First-principles data

Crystal, Symmetry, System, Theory, Cell volume per atom [Å³ per atom]
CaBe2Ge2-type Pt2SrAs2, -, -1.6% biaxial strain in the (100) plane, PET-OMat-S (machine-learned potential), 20.2
WNb3O8, "Immm, No. 71", at 10 GPa, PBEsol, 11.1
AlPt, "R-3m, No. 166", -, TPSS, 14.9
ZnCoO2, "Cm, No. 8", -2% biaxial strain in the (001) plane, rigid-ion Morse (force field), 11.6
TaP, "P63/mmc, No. 194", at 5 GPa, MACE-MPA-0 (machine-learned potential), 15.0
antiperovskite PdCu3N, -, +3% biaxial strain in the (110) plane, PBEsol, 11.6
CdAs2, I4122, -, PBEsol, 24.7
MgGeN2, "P3m1, No. 156", -, LDA, 11.6